Computed values

DFT (PBEsol) run on Pb₂Si₆CGe₇ (P3m1, #156) finished: average volume per atom = 21.8 Å3/atom